Simulation summary

Cs1 Rb1 S2 Sn1 Te1 (C2/m) was studied in r²SCAN+rVV10, where its ω_max equals 395 1/cm, its frequency of the uppermost LO branch as q → 0 equals 395 1/cm, its average phonon frequency ⟨ω⟩ equals 123 1/cm, its θD (from mean phonon frequency) equals 236 K, its largest phonon band gap equals 51 1/cm and its zero-point energy correction equals 22.9 meV per atom. Zn2MnSbO6 (P1) was studied in r²SCAN+U and HSE06, where its position of the strongest infrared absorption band equals 606 1/cm, its IIR of the strongest band equals 964 km/mol, its total integrated IR intensity equals 7656 km/mol and its ωLO,max equals 754 1/cm. Within r²SCAN with spin–orbit coupling, Cl4 Nb1 (C2/m) (remark: The undoped crystal's own electrons and holes change the coefficient by 10 μV/K or more up to 10¹⁹ per cm³ at 900 K, and the second set's often at heavier doping and lower temperature too. Those values, of which some even have their sign reversed, hang on the gap, and on giving electrons and holes the same relaxation time. r2SCAN usually makes a gap too narrow. HSE06 gives these bands a gap of 2.02 eV; The holes are so heavy that they may hop rather than move in bands, which the calculation assumes) is found to have an undoped thermopower S at 900 K with relaxation time inversely proportional to the DOS of -720 μV K⁻¹. Ca2YSbO6 (R-3) (at 300 K) was studied in r²SCAN, where its grain-interior phonon thermal conductivity parallel to a at 100 nm grain size equals 3.3 W/m-K, its b-axis κph within one 100 nm crystallite equals 3.3 W/m-K and its lattice contribution to the thermal conductivity along c within one grain of size 100 nm equals 2.5 W/m-K. Within r²SCAN, La1 O9 Sb3 (Cmcm) is found to have a first moment of the normalized lanthanum partial phonon density of states of 117 1/cm, a first moment of the normalized antimony partial phonon density of states of 245 1/cm and a first moment of the normalized oxygen partial phonon density of states of 462 1/cm. Within r²SCAN+rVV10, Cs1 S2 Yb1 (P6₃/mmc) (for T = 300 K) is found to have a phonon frequency below which 50% of the heat is carried for a grain size of 100 nm of 66 1/cm and a phonon frequency below which 90% of the heat is carried for a grain size of 100 nm of 105 1/cm. Within r²SCAN, Co3 Cu1 S8 Sn2 (Imm2) (for T = 300 K) is found to have a cubic anharmonic force as a percentage of the harmonic force at classical thermal displacements of 17, a percent 4-phonon contribution to τ⁻¹ of heat-carrying phonons of 4 and a percent of lattice heat conduction due to interband phonon tunneling of 3. Within r²SCAN, kravtsovite (PdAg₂S) (remark: without LO-TO splitting) is found to have an ω_max(Γ) of 337 1/cm. Within r²SCAN+rVV10, Ca2 Se4 Si1 (Ama2) is found to have an averaged Ca self-IFC of 62 N/m, an averaged Si self-IFC of 254 N/m and an averaged Se self-IFC of 118 N/m. Within r²SCAN with spin–orbit coupling, electrons in BaBiVO5 (P-1) is found to have a thermoelectric power (TEP) at 300 K with doping of 1e+18 per cubic centimetre of -679 μV K⁻¹, a thermoelectric power (TEP) at 300 K with doping of 1e+19 per cubic centimetre of -481 μV K⁻¹, a thermoelectric power (TEP) at 300 K with doping of 1e+20 per cubic centimetre of -286 μV K⁻¹ and a thermoelectric power (TEP) at 300 K with doping of 1e+21 per cubic centimetre of -111 μV K⁻¹. Within r²SCAN with spin–orbit coupling, electron transport in F6 Ge1 Sr1 (Fm3̄m) is found to have a max. power factor/τ (T = 300 K) of 3.3 ×10¹⁰ W/(m K² s), a max. power factor/τ (T = 600 K) of 9.1 ×10¹⁰ W/(m K² s) and a max. power factor/τ (T = 900 K) of 16 ×10¹⁰ W/(m K² s). Ta1 W3 (P4/mmm) was studied in r²SCAN, where its electron-phonon resistivity at 300 K equals 4.2 μΩ-cm. Nb1 O8 Rb3 (I4̄2m) was studied in r²SCAN (remark: signs depend on the cell's orientation), where its piezoelectric coefficient d14 equals -8.8 pC/N and its piezoelectric coefficient d36 equals -28.1 pC/N. orthorhombic MgGeN₂ (Pna2₁) was studied in r²SCAN, where its dν/dP of the highest-wavenumber mode equals 5.1 cm-1/GPa, its Grueneisen coefficient of the highest-lying vibrational mode equals 1.05, its minimum Grüneisen coefficient of vibrational modes with wavenumbers of at least 50 cm-1 equals -0.2 and its K equals 162 GPa. Within r²SCAN with spin–orbit coupling, Pb6S5 (C2/m) (remark: The undoped crystal's own electrons and holes change the coefficient by 10 μV/K or more up to 10²⁰ per cm³ at 300 K, up to 10²⁰ at 600 K and up to 10²¹ at 900 K, and the second set's often at heavier doping and lower temperature too. Those values, of which some even have their sign reversed, hang on the overlap, and on giving electrons and holes the same relaxation time. r2SCAN can close a real gap. HSE06 gives these bands no gap) is found to have an undoped electrical conductivity over relaxation time along the best-conducting direction at 300 K of 45 ×10¹⁸ per Ω m s, an undoped electrical conductivity over relaxation time along the best-conducting direction at 600 K of 60 ×10¹⁸ per Ω m s, an undoped electrical conductivity over relaxation time along the best-conducting direction at 900 K of 76 ×10¹⁸ per Ω m s, an undoped electrical conductivity over relaxation time along the second principal axis at 300 K of 33 ×10¹⁸ per Ω m s, an undoped electrical conductivity over relaxation time along the second principal axis at 600 K of 41 ×10¹⁸ per Ω m s and an undoped electrical conductivity over relaxation time along the second principal axis at 900 K of 49 ×10¹⁸ per Ω m s. Within r²SCAN, Bi1 O6 Pt1 Sb1 (P3̄1c) is found to have an ω_max of 675 1/cm, an average phonon frequency ⟨ω⟩ of 359 1/cm, a θD (from mean phonon frequency) of 688 K, a largest phonon band gap of 134 1/cm, a zero-point energy correction of 66.7 meV per atom and a constant-volume specific heat capacity at 298 K of 0.273 kJ/(kg K). La1 N4 P1 Zn2 (I4̄2m) was studied in r²SCAN, where its mean longitudinal optical phonon energy equals 67 meV. Within r²SCAN, Eu1 Ge3 Pt1 (I4mm) is found to have an ω_max of 252 1/cm, an average phonon frequency ⟨ω⟩ of 131 1/cm, a θD (from mean phonon frequency) of 251 K, a largest phonon band gap of 0 1/cm, a zero-point energy correction of 24.4 meV per atom and a constant-volume specific heat capacity at 298 K of 0.212 kJ/(kg K). Nb9 O25 V1 (I4̄) was studied in r²SCAN, where its V–O nearest-neighbor distance equals 1.71 Å and its Nb–O nearest-neighbor distance equals 1.79 Å. Within r²SCAN+rVV10, C₄H₅LiO₆ (P2₁) is found to have an ω_max of 3463 1/cm, a frequency of the uppermost LO branch as q → 0 of 3463 1/cm, an average phonon frequency ⟨ω⟩ of 989 1/cm, a θD (from mean phonon frequency) of 1898 K, a largest phonon band gap of 1070 1/cm and a zero-point energy correction of 184.0 meV per atom. Within r²SCAN, O4 Te1 Zn1 (Pbcn) is found to have an ωLO,max of 784 1/cm. F6 In2 Mn1 (P1̄) was studied in r²SCAN+U and HSE06, where its static εr equals 13.2. Within r²SCAN, I1 O6 Pb1 Rb1 (P6₃22) is found to have an averaged Rb self-IFC of 34 N/m, an averaged Pb self-IFC of 349 N/m, an averaged I self-IFC of 782 N/m and an averaged O self-IFC of 209 N/m. Within HSE06 with spin–orbit coupling, Au1 Sb1 Te1 (C2/c) is found to have an undoped thermopower S at 300 K with relaxation time inversely proportional to the DOS of -395 μV K⁻¹, an undoped thermopower S at 600 K with relaxation time inversely proportional to the DOS of -278 μV K⁻¹ and an undoped thermopower S at 900 K with relaxation time inversely proportional to the DOS of -211 μV K⁻¹. cubic antiperovskite Ca₃BiN was studied in r²SCAN, where its rms vibrational amplitude of calcium along a single axis at T = 298 K equals 0.094 Å, its rms vibrational amplitude of bismuth along a single axis at T = 298 K equals 0.087 Å and its rms vibrational amplitude of nitrogen along a single axis at T = 298 K equals 0.081 Å. Electron transport in Bi1 Mg1 O3 (P2₁/c) was studied in r²SCAN with spin–orbit coupling, where its (S²σ/τ)_max at T = 300 K subject to abs(S) ≥ 100 μV/K equals 10 ×10¹⁰ W/(m K² s). Ga1 La1 O5 Zr1 (C2/c) was studied in r²SCAN, where its position of the strongest infrared absorption band equals 529 1/cm, its IIR of the strongest band equals 1399 km/mol, its total integrated IR intensity equals 8079 km/mol and its ωLO,max equals 732 1/cm. Zn2PtO4 (Imma) (at 300 K) was studied in r²SCAN, where its lattice contribution to the thermal conductivity equals 20 W/m-K, its lattice thermal conductivity κl in the absence of isotopic disorder equals 20 W/m-K, its κ_lat (grain size 100 nm) equals 8.7 W/m-K, its phononic thermal diffusivity equals 7.0 mm²/s, its isochoric volumetric heat capacity equals 2.85 MJ/(m³ K) and its heat-capacity-weighted anharmonic linewidth-to-frequency ratio in percent equals 1.5. Within r²SCAN, In3 Ni2 (P3̄m1) is found to have an average linear CTE at 1000 K of 15.1 ×10⁻⁶ K⁻¹. Within HSE06 with spin–orbit coupling, holes in the valence band of C1 Ru3 Zr1 (Pm3̄m) is found to have a thermoelectric power (TEP) at 600 K with doping of 1e+18 per cubic centimetre of 0 μV K⁻¹, a thermoelectric power (TEP) at 600 K with doping of 1e+19 per cubic centimetre of 0 μV K⁻¹, a thermoelectric power (TEP) at 600 K with doping of 1e+20 per cubic centimetre of 0 μV K⁻¹ and a thermoelectric power (TEP) at 600 K with doping of 1e+21 per cubic centimetre of 1 μV K⁻¹. La1 O1 S1 (Cmce) (for T = 300 K) was studied in r²SCAN, where its frequency below which phonons contribute 50% of κL equals 58 1/cm and its frequency below which phonons contribute 90% of κL equals 269 1/cm. O7 Ti2 V2 (P1) was studied in r²SCAN+U, where its first moment of the normalized titanium partial phonon density of states equals 346 1/cm, its first moment of the normalized vanadium partial phonon density of states equals 287 1/cm and its first moment of the normalized oxygen partial phonon density of states equals 426 1/cm.